Simulation summary

With rev-vdW-DF2, we obtain for HCO adsorbed on Ru(0001) precovered with 9.8 CO per nm² (1.02 nm² cell) a minimum bond length from adsorbed-species carbon to surface ruthenium of 2.15 angstrom, a minimum bond length from adsorbed-species oxygen to surface ruthenium of 2.07 angstrom, a C-H bond length of the adsorbed species of 1.11 angstrom and a C-O bond length of the adsorbed species of 1.29 angstrom.